Simulation summary

Compound & Symmetry & Functional & DOS near E$_F$ (about ±0.2 eV) [states/eV per atom] \\
\hline
ordered Si$_{0.5}$Ge$_{0.5}$ & No. 194 & r2SCAN meta-GGA & 0.340 \\